DFT results

According to HSE06+D3(BJ), an undercoordinated O with one Si neighbor near the interface of amorphous SiO2 on monolayer MoS2 (depth in a-SiO2 = 0.5 Å, relative to interface 1) (remark: one site in one model; includes a wider rearrangement of the stack; this method missed its lab check) has a Fermi level at the +1/-1 charge-state crossover, relative to the monolayer MoS2 VBM of 1.07 eV.

According to PBEsol ΔSCF on r²SCAN+rVV10 geometries, a surface Ga atom (bonded to 3 N, and to Cl of the adsorbate; 0.1 Å below the adsorbate-free surface's top heavy atom; Ga-N 1.88 to 1.97 Å, Ga-adsorbate Cl 2.52 Å) beside intact adsorbed Si2Cl6 on clean (10-10) surface of GaN (adsorbate coverage of 1.01 per nm²) (remark: its lab check passed, but had no case like this; partly dissociated, with a bond stretched by over 18%; at best metastable, as a reacted form is lower) has a ΔE_B(Ga 2p3/2) relative to the substrate line of 1.31 eV.

According to PBEsol on HSE06 geometries, sulfur at the oxygen position in alpha-quartz GeO2 (charge +1, spin 1/2, about C1 symmetry, nucleus: O with 2 Ge at 1.74 to 1.75 Å, 2.94 Å from the atom with the most spin) (remark: a lower, rearranged state exists) has a ¹⁷O Fermi contact term of -0.80 MHz, a uniaxial hyperfine constant b of the oxygen-17 nucleus (A∥ = a + 2b) of -5.65 MHz, a quadrupolar coupling constant χ of oxygen-17 of -7.24 MHz and a Voronoi atomic spin population ρ of 0.034 electrons.

According to DFT-r2SCAN, a Zn atom (bonded to 4 O; 3.85 Å from the defect) at interstitial H (charge -1; as a hydroxyl; nearest metals Zn at 2.5 Å, Zn at 2.5 Å, Zn at 2.5 Å, Zn at 2.8 Å and Ga at 3.2 Å) in a-InGaZnO (In:Ga:Zn = 1:1:4) (remark: not checked against measurements; a learned potential made the glass; it may ionize in a larger cell; metals trap two of the electrons, and in HSE06 such forms are almost never as stable as charge +1; without the cell's charged background, about 0.2 eV higher per unit of positive charge; with the core hole its sign may differ) has a Zn 1s XPS binding energy shift (initial-state approximation) referenced to the mean of all Zn sites in the defect-free film of 0.31 eV and a ΔE_B(Zn 1s, initial state) with respect to the same site in the defect-free cell of 0.11 eV.

At the LAK on r²SCAN geometries level, an O atom (bonded to 3 Ga; 2.75 Å from the defect) (the higher in coupling of 2 such) at interstitial H (charge -1; as H on metal; nearest metals Ga at 1.7 Å, Zn at 1.8 Å, Ga at 2.8 Å, Ga at 3.0 Å and Ga at 3.1 Å) in amorphous In-Ga-Zn oxide (In:Ga:Zn = 1:4:1) (remark: such values missed their lab check; a learned potential made the glass; usually not the lowest form at this charge) shows a ¹⁷O quadrupole coupling C_Q (eQV_zz/h) of 4.15 MHz.

At the DFT-r2SCAN level, carbon at the oxygen position in HfO2 in Pca21 (O site, CN = 4 (Hf), d_avg = 2.18 Å, M = 0 μB (q = +2), 1 μB (q = +1), metastable at q = +1) (remark: it has rearranged away from the named sites; such energies were too low in their lab check) shows an E_em^vert (e⁻ capture, initial q = +2) of 0.26 eV, a vertical optical transition energy for electron ionization at q = +1 of 2.38 eV, a vertical transition energy for radiative hole capture, initial charge state +1 of 2.56 eV and an E_abs for hole photoemission to the valence band from q = +2 (vertical) of 4.67 eV.

According to DFT-r2SCAN, a Zn atom (bonded to 5 O; 2.89 Å from the defect) at interstitial H (charge -1; as a hydroxyl; nearest metals Zn at 2.3 Å, In at 2.6 Å, In at 2.6 Å, Zn at 2.9 Å and In at 3.0 Å) in a-InGaZnO (In:Ga:Zn = 4:1:1) (remark: such values missed their lab check; a learned potential made the glass; it may ionize in a larger cell; metals trap two of the electrons, and in HSE06 such forms are almost never as stable as charge +1) has a ⁶⁷Zn NMR quadrupolar coupling parameter C_Q of 11.8 MHz and an asymmetry η_Q of the quadrupole coupling tensor of 0.77.

At the PBE0-D3(BJ) on r²SCAN+rVV10 geometries level, one He atom in amorphous Sc2O3 (at one cell's bottleneck, in a ring of 3 Sc and 3 O atoms, centred 1.82 Å from the nearest atom of the undisturbed glass, closest contact He to O 2.01 Å) (remark: not checked against measurements; a learned potential made the glass) shows an overall permeation barrier along the optimal minimum-energy path (MEP) through the glass, referenced to the isolated gas species of 1.67 eV and an activation energy for diffusion, from the most stable site to the top of the easiest path through the glass of 1.06 eV.